O$_{6}$RbUW (Imma, no. 74)
functional: HSE06
theoretical band gap: 2.5 eV